At the r2SCAN meta-GGA level, Zr2SiO6 [No. 2] shows an enthalpy of formation of -3.4 eV/atom.
According to HSE06 hybrid DFT, Sr2LaCu3O6 [Pmma] has a magnetization M of 0.0 μ_B/atom.
At the r2SCAN meta-GGA level, Mg2Pd2H [No. 64] shows a modulus of rigidity (G) of 33 GPa and a Young's modulus of 90 GPa.
At the r2SCAN meta-GGA level, FeAsTe [No. 61] shows an atomic volume of 18 Å^3/atom.
According to r2SCAN+U, ZnNi3O4 [P4/mmm] has an enthalpy of formation of -1.3 eV/atom.
At the r2SCAN+rVV10 level, LiMnAs [P4/nmm] shows a crystal density of 4.81 g/cm3, a decomposition energy ΔEd (compound minus competing phases) of 114 meV/atom, a cohesive energy of 3.30 eV/atom and a density of states at the Fermi level of 0.14 per eV per atom. As measured, LiMnAs (LiMnP type, P4/nmm) has a density of 4.02 g/cm³ (measured density).
At the AFQMC on cohesion (with the RPA's size correction) level, Si3PCl [No. 31] shows an AFQMC cohesive energy of 4.23 eV/atom and a ratio of the correlation contribution to the total cohesive energy of 40 %.
At the r2SCAN+U level, NiFeHfO5 [No. 29] shows a computed band-gap energy of 0.7 eV.
According to r2SCAN meta-GGA, FeCoNi4 [No. 47] has a crystal density of 9.01 g/cm3, a decomposition energy ΔEd (compound minus competing phases) of 45 meV/atom, a cohesive energy of 4.72 eV/atom and a density of states at the Fermi level of 0.70 per eV per atom.
At the r2SCAN+rVV10 level, YAu4P2F [No. 6] shows a crystal density of 11.03 g/cm3, a decomposition energy ΔEd (compound minus competing phases) of 115 meV/atom, a cohesive energy of 4.44 eV/atom and a density of states at the Fermi level of 0.17 per eV per atom.
At the r2SCAN meta-GGA level, ordered Ga0.2Al0.8N [No. 82] shows an enthalpy of formation of -1.4 eV/atom.
According to r2SCAN+rVV10, MgNi2Fe2Sn2Se7 [Immm] has a computed band-gap energy of 0.0 eV.